Zr2MoPd (space group P4/mmm)
functional: HISS
DOS within ~0.2 eV of EF: 0.495 states/eV per atom
average electron speed at the Fermi level: 4.762 10⁵ m/s

monoclinic Sc₆As₃Te₂Se (space group C2/m, #12)
functional: r2SCAN meta-GGA
mass density: 5.175 g cm⁻³
average distance from each atom to its closest neighbor: 2.738 Å
lattice parameter along the a axis: 6.843 Å
b-axis lattice constant: 11.84 Å
unit-cell parameter c: 6.949 Å
conventional unit-cell parameter β: 109.2 deg

tetragonal ZrTaN (space group P4/nmm, #129)
functional: r2SCAN meta-GGA
ρλ product along [001]: 14.59 10⁻¹⁶ Ω m²

Ti2Ru3RhAl2 (space group I-4m2)
functional: HSE06 hybrid DFT
ΔEf: -1.11 eV per atom

trigonal LaRuBiO₆ (space group P312, #149)
functional: GGA-PBEsol
remark: doubtful: the gap is so narrow that the bands may be inverted
electron effective mass m*: 1.09 m_e

tetragonal Co₂NiAl (space group P4/mmm, #123), under uniaxial strain of -1% in the [110] direction
functional: PET-OMat-S (machine-learned potential)
volume: 11.3 Å^3/atom

Ga7P3AsSb3 (space group R3m)
functional: r2SCAN meta-GGA
ΔEf: -0.31 eV per atom

trigonal RbAu₃S₂ (space group P3̄m1, #164)
functional: GGA-PBEsol
remark: without LO-TO splitting
top zone-centre optical mode: 344 1/cm

orthorhombic Nb₂Ru (space group Fmmm, #69)
functional: SG4
volume: 16.2 Å^3/atom

Pd3Au (space group I4/mmm)
functional: HISS
remark: doubtful: it relaxed to a cell whose proportions differ from the given one's by over 8%
computed band gap: 0.00 eV

TiNbCu3Al3 (space group P4mm)
functional: GGA-PBEsol
incompressibility: 132 GPa

cubic Sn₃InO (space group Pm3̄m, #221)
functional: GGA-PBEsol
DOS within ~0.4 eV of EF: 0.362 states/eV per atom
highest phonon frequency at q = 0 for the cell used in the calculation: 264.7 1/cm

ZrTiRu (space group I4mm)
functional: GGA-PBEsol
Debye temperature from elastic constants: 386.7 K

tetragonal IrNiSn₄ (space group P4/mmm, #123), using the CoNiSn₄ cell parameters
functional: HSE06 hybrid DFT
computed band gap: 0.00 eV

cubic TiMnRhPb (space group F4̄3m, #216)
functional: vdW-DF3-opt1
incompressibility: 185 GPa

W2RhAg (space group I4/mmm)
functional: MACE-MPA-0 (machine-learned potential)
ΔEf: 0.36 eV per atom

CaAuZn3 (space group I4mm)
functional: vdW-DF2
ΔEf: -0.48 eV per atom

tetragonal VRuCo₂ (space group P4/mmm, #123)
functional: rSCAN
volume: 11.6 Å^3/atom

monoclinic Al₂S₂IBr (space group Cm, #8), +3.6% [010]/[100] shear strain
functional: PET-OMat-S+D3(BJ) (machine-learned potential)
remark: without LO-TO splitting
top zone-centre optical mode: 481 1/cm

monoclinic Ag₂In (space group Cm, #8)
functional: HSEsol
computed band gap: 0.00 eV

tetragonal Zn₂CdAl₂ (space group I4/mmm, #139)
functional: HSE06 hybrid DFT
lowest zone-center optical phonon frequency (negative if imaginary): 52.75 1/cm

rhombohedral NaMnCl₃ (space group R3̄, #148), +1.5% biaxial strain parallel to (112̄0)
functional: r²SCAN+rVV10
net magnetic moment μ: 1.00 μ_B/atom

orthorhombic Sr₂Mg₂HfScAu₄ (space group C222, #21)
functional: GGA-PBEsol
remark: without LO-TO splitting
top zone-centre optical mode: 278 1/cm

rhombohedral RbOsF₆ (space group R3̄, #148)
functional: HSE06 hybrid DFT
computed band gap: 3.67 eV

LiMg2GaS4 (space group I-42m)
functional: SevenNet-0 (machine-learned potential)
lowest zone-center optical phonon frequency (negative if imaginary): 115.6 1/cm

Zr2PdAl3 (space group R-3m)
functional: rev-vdW-DF2
computed band gap: 0.00 eV

monoclinic Ca₂S₅O (space group C2, #5)
functional: DFT-LDA
ΔEf: -1.20 eV per atom

L12 MnNi3 (space group Pm-3m), +1.6% biaxial strain in the (001) plane
functional: optB88-vdW
DOS within ~0.2 eV of EF: 1.081 states/eV per atom
average electron speed at the Fermi level: 2.468 10⁵ m/s
spin polarization around the Fermi energy: 2.08 %
largest local spin magnetic moment μ_spin: 3.202 Bohr magnetons
E_strain: 3.728 meV per atom
mean in-plane stress (negative in compression): 3.314 GPa
experiment: unstrained MnNi3 (Pm-3m): ordered moment = 3.2 μB (for Mn, ordered alloy)

hexagonal Mn3Ge (space group P63/mmc), +1.2% biaxial strain in the (11-20) plane
functional: GGA-PBEsol
net magnetic moment μ: 1.12 μ_B/atom
experiment: unstrained Mn3Ge (D0_22, I4/mmm): saturation moment per atom = 0.23 μB (298 K, composition Mn3.4Ge)

tetragonal VO (space group P4/nmm, #129), +2.25% [100]/[001] shear strain
functional: HSEsol
lowest zone-center optical phonon frequency (negative if imaginary): -142.2 1/cm

rhombohedral W₂CGe (space group R3m, #160)
functional: MS-B86bl
DOS within ~0.2 eV of EF: 0.516 states/eV per atom
average electron speed at the Fermi level: 5.279 10⁵ m/s

orthorhombic ZrTiNi₆ (space group Cmmm, #65)
functional: SOGGA
DOS within ~0.2 eV of EF: 0.774 states/eV per atom